Simulation summary

At the WC level, Ge2Bi2STe4 (Cm) (remark: doubtful: the gap is so narrow that the bands may be inverted) shows a hole mass (harmonic mean over directions) of 0.374 m_e.

At the LDA level, YAl4BN6 (P3m1) (at 6 gigapascals) shows a hole mass (harmonic mean over directions) of 1.017 m_e.

At the PBE level, Ge2SiN4 (I-42d) (remark: doubtful) shows a hole mass (harmonic mean over directions) of 1.513 m_e.

At the PBE+D3(BJ) level, SnPtS4 (C2/m) ((001) in-plane biaxial strain of -1.5%) (remark: doubtful) shows a hole mass (harmonic mean over directions) of 0.575 m_e.

According to PBE+D3(BJ), NaLiS2 (P3m1) has a hole mass (harmonic mean over directions) of 1.458 m_e.

At the r2SCAN level, ScInN2 (Pmmm) (remark: doubtful) shows a hole mass (harmonic mean over directions) of 0.555 m_e.

According to PBE+D3(BJ), InGaO3 (R-3) has a hole mass (harmonic mean over directions) of 1.711 m_e.

At the GFN1-xTB (tight binding) level, GeSi5 (P2/m) (at 2 gigapascals) shows a hole mass (harmonic mean over directions) of 0.276 m_e.